Calculated properties

r2SCAN-L gives Pb₂I₃Br (P-3m1) (same cell size and shape as Ba₂I₃Br) (remark: doubtful) a hole effective mass (harmonic mean over directions) of 1.363 m_0.